Computed values

DFT (PBEsol) predicts that the band of the Si-O stretch of O bonded to Hf and Si (mixed with the Hf-O stretch of O bonded to Hf and Si; one mode per cell) at the reacting site before the step Hf-O-H* + SiH(NMe2)3 → Hf-O-SiH(NMe2)2* + HNMe2 (earlier: HfCl4 binds at O-H and loses Cl as HCl, then H2O replaces the grafted group's Cl with OH, releasing HCl (three times)) on hydroxylated (101) face of α-cristobalite SiO2 with 4.9 OH nm⁻² present as single silanols (cell area 1.6 nm²) (remark: not checked against measurements) has a per-cell infrared absorption intensity for light polarized normal to the surface of 180 km/mol.